DFT results

Task: estimate the r2SCAN+rVV10 result for the reaction Ca-O + H2 → Ca-H + H-O of one molecule with one Ca-O bond in glassy CaMgSi2O6 (at one 2.33 Å bond picked as typical, with the attacked Ca bonded to 8 O, and the leaving O to 1 Si, 1 Mg and 2 Ca at angles of 84°, 91° and 140° to the bond, with the molecule beside it, before it reacts) (remark: a learned potential made the glass).
Answer: Bader effective charge of the Ca being attacked 1.64 e, net Bader charge on the departing O -1.60 e, atoms-in-molecules (AIM) net charge of the molecule's attacking hydrogen 0.09 e and partial charge (Bader) on the transferred H -0.13 e